Computed values

MoN2 in P-6m2 (-3% biaxial strain in the (0001) plane) was studied in rVV10, where its atomic volume equals 9 Å3/atom.